{"formula": "free pair of neutral argon and zinc atoms", "case": "lowest electronic state found, relative to the separate atoms", "xc": "scalar-relativistic MP2", "remark": "not checked against measurements", "two-body interaction energy at 1.1 Å separation [eV]": 54.12, "two-body interaction energy at 1.2 Å separation [eV]": 36.34, "two-body interaction energy at 1.3 Å separation [eV]": 24.48, "two-body interaction energy at 1.4 Å separation [eV]": 16.63, "two-body interaction energy at 1.5 Å separation [eV]": 11.46, "two-body interaction energy at 1.6 Å separation [eV]": 8.037}
{"formula": "gaseous SiI3OC(CH3)(CHC(CH3)(O))", "case": "10 Pa in 100 Pa of N2", "xc": "unimolecular rate theory on CCSD(T)//PBE0-D3(BJ)", "remark": "the same calculation in ωB97M-V missed its lab check on main-group rates; faster routes may be missing", "log10 of an upper bound on the summed rates of all one-step unimolecular decomposition channels in s⁻¹ at 100 °C": -1.5, "log10 of an upper bound on the summed rates of all one-step unimolecular decomposition channels in s⁻¹ at 200 °C": 2.3, "log10 of an upper bound on the summed rates of all one-step unimolecular decomposition channels in s⁻¹ at 300 °C": 4.8, "log10 of an upper bound on the summed rates of all one-step unimolecular decomposition channels in s⁻¹ at 400 °C": 6.1, "conservative (lower-bound) decomposition temperature, total one-step unimolecular rate of 0.01 s⁻¹ [°C]": 90}
{"formula": "BN", "sg": "F-43m", "case": "interstitial Al, with the pure elements as reservoirs", "xc": "HSE06", "remark": "a lower state may be missing; the guest may have taken a host atom's site; not checked against measurements", "ΔHf (EF = E_VBM + Eg/2) [eV]": 11.81, "equilibrium charge state for a mid-gap Fermi level [e]": 1, "energy of formation for net charge +3 with the electron chemical potential at the VBM [eV]": 4.98, "energy of formation for net charge +1 with the electron chemical potential at the VBM [eV]": 8.92, "energy of formation for net charge 0 with the electron chemical potential at the VBM [eV]": 12.47}
{"formula": "CHC(C)OH/Rh(211)", "xc": "optB88-vdW//rev-vdW-DF2", "remark": "the same calculation in rev-vdW-DF2 missed its lab check", "formation energy relative to CH4(g), H2O(g) and H2(g) [eV]": 2.81}